Calculations on Zr3Cu4Si2 (space group P-62m) with DFT (PBEsol) (remark: doubtful) yield an electron-phonon resistivity at 300 K of 80.3 μΩ·cm.